{"compound": "rearranged configuration of the OH-covered amorphous InGaZnO4 surface after exchange of 6.9 OH groups per nm² for F", "system": "1.16 nm² cell", "method": "r2SCAN+rVV10", "remark": "one patch of a glass that a learned potential made", "number of back bonds broken in the simulation cell": 0.0}
{"compound": "originally adsorbate-free (111) facet of bixbyite In2O3 after an uptake of 5.1 HF per nm²", "system": "1.78 nm² cell", "method": "r2SCAN+rVV10", "remark": "a rebuilt layer, which a real surface needn't reach", "number of back bonds broken in the simulation cell": 6}
{"compound": "anatase TiO2(101) following replacement of oxygen by fluorine on the bare surface, 1.7 O/nm² removed and 2 F added per O", "system": "1.16 nm² cell", "method": "r2SCAN+rVV10", "number of back bonds broken in the simulation cell": 0.0}
{"compound": "restructured a-Si3N4 with NH2 and NH groups after substituting Cl for 3.4 NH2 groups per nm²", "system": "1.16 nm² cell", "method": "r2SCAN+rVV10", "remark": "a rebuilt layer, which a real surface needn't reach; one patch of a glass that a learned potential made", "number of back bonds broken in the simulation cell": 1}
{"compound": "initially pristine wurtzite-phase ZnO (10-10) after 1 O → 2 Cl exchange at 6.0 O per nm²", "system": "1.34 nm² cell", "method": "r2SCAN+rVV10", "number of back bonds broken in the simulation cell": 0.0}
{"compound": "rearranged clean β-Ga2O3(010) following O → 2 F substitution at 7.3 sites/nm²", "system": "1.37 nm² cell", "method": "r2SCAN+rVV10", "remark": "a rebuilt layer, which a real surface needn't reach", "number of back bonds broken in the simulation cell": 8}
{"compound": "clean (100) surface of cubic TaN after uptake of 15.6 Cl atoms/nm²", "system": "0.77 nm² cell", "method": "r2SCAN+rVV10", "remark": "a rebuilt layer, which a real surface needn't reach; r2SCAN+rVV10's magnetism here may be an artefact; the slab may be too thin; the starting surface has a lower form", "number of back bonds broken in the simulation cell": 16}
{"compound": "initially clean Ge(100)-p(2×2) with buckled dimers after adsorption of 7.8 Br atoms per nm²", "system": "1.28 nm² cell", "method": "r2SCAN+rVV10", "remark": "a rebuilt layer, which a real surface needn't reach", "number of back bonds broken in the simulation cell": 3}
{"compound": "Si(111), with one H on each top Si atom, after adsorbing 1.7 H per nm²", "system": "1.15 nm² cell", "method": "r2SCAN+rVV10", "remark": "a rebuilt layer, which a real surface needn't reach", "number of back bonds broken in the simulation cell": 1}
{"compound": "Cl/AlN(10-10) with 13.0 Cl atoms nm⁻² adsorbed on the originally clean surface", "system": "0.93 nm² cell", "method": "r2SCAN+rVV10", "remark": "a rebuilt layer, which a real surface needn't reach", "number of back bonds broken in the simulation cell": 11}
{"compound": "(001) surface of hydroxylated monoclinic HfO2, 7.6 bridging OH groups per nm², following adsorption of 5.7 HCl per nm²", "system": "1.05 nm² cell", "method": "r2SCAN+rVV10", "remark": "a rebuilt layer, which a real surface needn't reach", "number of back bonds broken in the simulation cell": 2}
{"compound": "Mo(100) + 10.1 Cl/nm² (adsorbed on the bare surface)", "system": "0.79 nm² cell", "method": "r2SCAN+rVV10", "remark": "r2SCAN+rVV10's magnetism here may be an artefact", "number of back bonds broken in the simulation cell": 0.0}